First-principles data

Calculations on an In atom (bonded to 6 O at 2.12 to 2.28 Å) in a-InGaZnO4 obtained at a quenching rate of 3 K ps⁻¹ (quenched, defect-free, sample ID 2) with r2SCAN (remark: such values missed their lab check, which had only other elements; a learned potential made the glass; the sign means little, as η is near 1) yield a quadrupole coupling constant C_Q of ¹¹⁵In of 137 MHz and a quadrupolar asymmetry parameter η_Q of 0.98.